First-principles data

2×2 Ga adatom structure of clean GaN(000$\bar{1}$), reaction Si2H6(g) → SiH3* + SiH3* (dissociative adsorption; SiH3 goes to the Ga adatom and SiH3 to the N rest atom) at an adatom and the nearest rest atom (bare Ga and bare N), 1.05 nm² cell; RPBE//r2SCAN+rVV10 (remark: not checked against measurements); E$_{rxn}$ at the most stable site found (product vs. separated reactants) -2.51 eV
a-In–Ga–Zn–O with cation ratio In:Ga:Zn = 1:1:2, O atom (bonded to 3 In and 1 Zn; 3.14 Å from the defect) at interstitial H (charge -1; as H on metal; nearest metals Ga at 1.7 Å, Zn at 2.2 Å, In at 2.2 Å, Zn at 2.8 Å and In at 3.1 Å); LAK on r2SCAN geometries (remark: such values missed their lab check; a learned potential made the glass; usually not the lowest form at this charge); NQCC C_Q for ¹⁷O 0.82 MHz
N(ads) on Rh(111) precovered with acac (C5H7O2) at 1.9 ligands/nm², 1.57 nm² cell, acac: acetylacetonate; RPBE//rev-vdW-DF2 (remark: the same calculation in rev-vdW-DF2 missed its lab check on clean surfaces); formation energy relative to NH$_3$(g) and H$_2$(g) 0.82 eV
galena (PbS), Te$_{\mathrm{S}}$ defect, with the pure elements as reservoirs; r2SCAN+rVV10 with HSE06 band edges (remark: not checked against measurements); defect formation energy at mid-gap 0.75 eV; favored charge state for the Fermi level at the gap center 0.00 e
regular Si atom (as a self-trapping site) near the interface of amorphous SiO2 on amorphous InGaZnO4 (model 2), 6.1 Å into the amorphous SiO2 from interface 2, at a site bonded to 4 O; HISS (remark: one site in one model; shallow levels aren't counted); stable charge state across the a-InGaZnO$_4$ band gap 0.00 e
gaseous Cu(dmap)2, name: bis(1-dimethylamino-2-propoxo)copper; G0W0@ωB97X-D3(BJ)//ωB97X-D3(BJ) (remark: not checked against measurements); binding energy of occupied level 19, counted from the highest, with levels of like energy grouped 11.9 eV; binding energy of occupied level 20, counted from the highest, with levels of like energy grouped 12.3 eV; binding energy of occupied level 21, counted from the highest, with levels of like energy grouped 12.3 eV; binding energy of occupied level 22, counted from the highest, with levels of like energy grouped 12.3 eV; binding energy of occupied level 23, counted from the highest, with levels of like energy grouped 12.4 eV; binding energy of occupied level 24, counted from the highest, with levels of like energy grouped 12.4 eV
a-In–Ga–Zn–O with cation ratio In:Ga:Zn = 2:1:3, Zn atom (bonded to 4 O; 3.60 Å from the defect) at an O vacancy holding one H (charge -1; as H on metal; the missing O was bonded to 3 In and 1 Zn; nearest metals In at 2.0 Å, Zn at 2.4 Å, In at 2.4 Å, In at 2.5 Å and Zn at 2.9 Å); HSE06 on r2SCAN geometries (remark: such values missed their lab check; a learned potential made the glass; metals trap two of the electrons, and in HSE06 such forms are almost never as stable as charge +1; includes a lasting rearrangement of the glass; the sign means little, as η is near 1); ⁶⁷Zn C_Q -18.7 MHz
Cl/1H-WSe$_2$ (one Cl atom, free-standing monolayer, one top-side V_Se); rev-vdW-DF2 on r2SCAN+rVV10 geometries (remark: r2SCAN+rVV10 missed the one such barrier measured; bonds of the sheet break open; the atom probably desorbs more easily than it passes; partly strain, at r2SCAN+rVV10's lattice constant); barrier to pass through the sheet from where it lands, from above 6.62 eV; penetration barrier from the lower side, relative to the initially adsorbed state 4.84 eV